Computed values

(0001) face of bare ruthenium, ordered monolayer of the phosphonic acid C4H11O3P (R-PO(OH)2 → RPO3H* + ½ H2, R = butyl), 3.17 molecules per square nanometre, with 1 in the computational cell by rev-vdW-DF2 (remark: this kind of calculation missed its lab check; such changes were mostly too negative) => overlayer-induced change in work function ΔW -2.14 eV